DFT results

Crystal, Space group, System, Method, Remark, Result
alpha-SnO, No. 129, "oxygen vacancy defect adjacent to an oxygen vacancy defect, charge 0, atom: Sn with 2 O at 2.30 to 2.33 Å, 2.1 Å from the defect", r²SCAN ΔSCF, "such values missed their lab check, which had only other elements; less sure, as charge may have moved towards the hole", Sn 3d BE shift vs. pristine crystal -0.89 eV; final-state contribution to the Sn 3d core-level shift relative to the perfect crystal -0.69 eV
monoclinic HfO2, -, "tin dopant on a hafnium site adjacent to a carbon dopant on an oxygen site, charge -2, on the O site with 4 Hf at 2.14 to 2.25 Å, atom: Sn with 1 C at 2.05 Å and 5 O at 2.07 to 2.34 Å, part of the defect", HSE06 ΔSCF on r²SCAN geometries, "such values missed their lab check, which had only other elements", ΔEB(Sn 3d) relative to Sn_Hf (q = 0) -1.37 eV
rutile SnO2, -, "oxygen vacancy defect adjacent to a fluorine dopant on an oxygen site, charge +1, atom: Sn with 4 O at 2.04 to 2.11 Å and 1 F at 2.27 Å, 1.9 Å from the defect", PBEsol ΔSCF on r²SCAN geometries, "such values missed their lab check, which had only other elements", Sn 3d BE shift vs. pristine crystal 0.14 eV
diamond-cubic Ge, -, "tin substitutional adjacent to a nitrogen substitutional, at the measured lattice, charge +1, atom: Sn with 1 N at 2.29 Å and 3 Ge at 2.63 to 2.64 Å, part of the defect", r²SCAN ΔSCF, "such values missed their lab check, which had only other elements; one k-point can split like atoms by about 0.3 eV; less sure, as charge may have moved towards the hole", ΔEB(Sn 3d) relative to Sn_Ge (q = 0) 0.78 eV; final-state contribution to the Sn 3d core-level shift relative to Sn on the Ge site in charge state 0 0.03 eV
ZnGaInO4, No. 10, "zinc-on-gallium antisite adjacent to a tin dopant on a gallium site, Ga and Zn ordered in rows, charge 0, atom: Sn with 5 O at 1.96 to 2.07 Å, part of the defect", PBEsol ΔSCF on r²SCAN geometries, "such values missed their lab check, which had only other elements", ΔEB(Sn 3d) relative to Sn_Ga (q = +1) -0.52 eV
quartz (SiO2), No. 154, "oxygen vacancy defect adjacent to a tin dopant on a silicon site, charge 0, atom: Sn with 3 O at 1.95 to 1.97 Å and 1 Si at 2.59 Å, part of the defect", HSE06 ΔSCF on r²SCAN geometries, "such values missed their lab check, which had only other elements", ΔEB(Sn 3d) relative to Sn_Si (q = 0) -0.70 eV
diamond cubic Si, Fd-3m, "Sn on Si's site next to a vacancy of Si, charge -2, atom: Sn with 6 Si at 2.81 Å, part of the defect", PBEsol ΔSCF on r²SCAN geometries, "such values missed their lab check, which had only other elements; one k-point can split like atoms by about 0.3 eV", ΔEB(Sn 3d) relative to Sn_Si (q = 0) -0.47 eV
bixbyite In2O3, -, "oxygen interstitial adjacent to a tin dopant on an indium site, charge +1, on the In site with 6 O at 2.13 to 2.23 Å, atom: Sn with 6 O at 2.02 to 2.15 Å, part of the defect", HSE06 ΔSCF on r²SCAN geometries, "such values missed their lab check, which had only other elements", ΔEB(Sn 3d) relative to Sn_In (q = +1) 0.00 eV
C-type Y2O3, -, "tin dopant on an yttrium site, charge -1, on the Y site with 6 O at 2.28 Å, atom: Sn with 6 O at 2.37 to 2.55 Å, part of the defect", PBEsol ΔSCF on r²SCAN geometries, "such values missed their lab check, which had only other elements", ΔEB(Sn 3d) relative to Sn_Y (q = +1) -1.31 eV